Computed values

At the DFT (PBEsol) level, NaCaAsO4 in I-4 shows a CBM effective mass of 0.53 m_e.
At the r2SCAN+D3(BJ) level, AsP3Te6 in Cm (remark: doubtful: the gap is so narrow that the bands may be inverted) shows a CBM effective mass of 0.20 m_e.
According to DFT (r2SCAN), Sc3GaInN5 in Imm2 has a CBM effective mass of 0.36 m_e.
At the DFT (PBEsol) level, K6PbGeSe6 in Cm shows a CBM effective mass of 0.50 m_e.